compound	space group	functional	result
IST (In3SbTe2)	P-3m1, #164	DFT (PBEsol)	formation energy per atom -0.21 eV per atom
In3AlAs4 (indium aluminum arsenide)	Pmm2, #25	HSE06 hybrid DFT	calculated minimum direct band gap 0.906 eV